Simulation summary

r²SCAN predicts that HfTi2Au [P4/mmm] has a lowest Γ-point phonon frequency excluding acoustic modes (imaginary reported as negative) of 77.55 cm⁻¹.
HSEsol predicts that Cr2Ni [Fmmm] (on the lattice of Nb2Ni) has a lowest Γ-point phonon frequency excluding acoustic modes (imaginary reported as negative) of -161.5 cm⁻¹.
GGA-PBEsol predicts that Cu3N [P6322] (at the lattice parameters of Ni3N) has a lowest Γ-point phonon frequency excluding acoustic modes (imaginary reported as negative) of -29.09 cm⁻¹.
r²SCAN+D3(BJ) gives ordered In0.75Ga0.25Se0.75S0.25 [Cm] (+1.5% uniaxial deformation along [001]) a lowest Γ-point phonon frequency excluding acoustic modes (imaginary reported as negative) of 44.24 cm⁻¹.
PET-OMat-S (machine-learned potential) gives ZrPt8 [I4/mmm] (on the lattice of WPt8) a lowest Γ-point phonon frequency excluding acoustic modes (imaginary reported as negative) of 98.42 cm⁻¹.
PET-OMat-S (machine-learned potential) gives HgZn5S3Se3 [P3m1] a lowest Γ-point phonon frequency excluding acoustic modes (imaginary reported as negative) of 26.28 cm⁻¹, a lattice thermal conductivity at 300 K, averaged over x, y and z of 3.452 W/m-K, an in-plane (⊥ c) lattice thermal conductivity at 300 K of 4.175 W/m-K, a κph ∥ c at 300 K of 2.005 W/m-K and an orientation-averaged phonon thermal conductivity at 300 K for isotopically pure material of 3.539 W/m-K.
GGA-PBEsol predicts that MgBi2O6 [P42/mnm] (+2% uniaxial strain along [001]) has a lowest Γ-point phonon frequency excluding acoustic modes (imaginary reported as negative) of 65.84 cm⁻¹.
r²SCAN predicts that RuN2 [Pnnm] (at p = 3 GPa) has a lowest Γ-point phonon frequency excluding acoustic modes (imaginary reported as negative) of 188.2 cm⁻¹.
r²SCAN gives LaInTe2 [R3m] (+2% uniaxial strain along [11-20]) a lowest Γ-point phonon frequency excluding acoustic modes (imaginary reported as negative) of 40.86 cm⁻¹, an average ε∞ of 9.411 and a zero-frequency electronic refractive index (directional average) of 3.068.
PET-MAD-S 1.6+D3(BJ) (machine-learned potential) predicts that Ga9NAs8 [P31m] has a lowest Γ-point phonon frequency excluding acoustic modes (imaginary reported as negative) of 58.37 cm⁻¹.
LDA predicts that YAgOS [R-3m] has a lowest Γ-point phonon frequency excluding acoustic modes (imaginary reported as negative) of 84.45 cm⁻¹.
GGA-PBEsol gives Ta2P3 [P-6m2] (at the lattice parameters of Mo2P3) a lowest Γ-point phonon frequency excluding acoustic modes (imaginary reported as negative) of 113.7 cm⁻¹.
GGA-PBEsol gives SrGeBr6 [Fm-3m] a lowest Γ-point phonon frequency excluding acoustic modes (imaginary reported as negative) of -41.64 cm⁻¹.
LDA gives PdAl2 [P-62m] a lowest Γ-point phonon frequency excluding acoustic modes (imaginary reported as negative) of 30.19 cm⁻¹.
r²SCAN gives LaCdAsO [P4/nmm] a lowest Γ-point phonon frequency excluding acoustic modes (imaginary reported as negative) of 49.41 cm⁻¹.
SevenNet-0 (machine-learned potential) gives MnRu2Sb [Fm-3m] a lowest Γ-point phonon frequency excluding acoustic modes (imaginary reported as negative) of 44.13 cm⁻¹.
GGA-PBEsol gives La2ZrInO [P4/mmm] a lowest Γ-point phonon frequency excluding acoustic modes (imaginary reported as negative) of 42.17 cm⁻¹.
HSEsol gives CaCuPtSi2 [I-4m2] (+2.4% biaxial strain in (001), no Poisson relaxation) a lowest Γ-point phonon frequency excluding acoustic modes (imaginary reported as negative) of 76.09 cm⁻¹.
PET-OMAD-S+D3(BJ) (machine-learned potential) gives 2H-WSe2 [P63/mmc] (applied [11-20]–[1-100] shear of +2.4%) a lowest Γ-point phonon frequency excluding acoustic modes (imaginary reported as negative) of 28.29 cm⁻¹.
vdW-DF2 predicts that NiPt3Si8 [Pm-3m] has a lowest Γ-point phonon frequency excluding acoustic modes (imaginary reported as negative) of 69.95 cm⁻¹.
GGA-PBEsol predicts that Ruddlesden-Popper Ba2SnO4 [I4/mmm] has a lowest Γ-point phonon frequency excluding acoustic modes (imaginary reported as negative) of 86.72 cm⁻¹, an average ε∞ of 4.399, a zero-frequency electronic refractive index (directional average) of 2.097 and an optical anisotropy Δn (ne − no) of 0.037.
GFN1-xTB (tight binding) gives AgCl3 [R-3m] a lowest Γ-point phonon frequency excluding acoustic modes (imaginary reported as negative) of 102.6 cm⁻¹.
GGA-PBEsol predicts that ordered In0.8Al0.2P0.8As0.2 [Imm2] ((010) biaxial strain, ε = -1.5%) has a lowest Γ-point phonon frequency excluding acoustic modes (imaginary reported as negative) of 48.81 cm⁻¹.
Stillinger-Weber (force field) gives Hg2ZnSeTe2 [Imm2] (-3.6% strain along the [100] axis, no transverse cell relaxation) a lowest Γ-point phonon frequency excluding acoustic modes (imaginary reported as negative) of 45.55 cm⁻¹.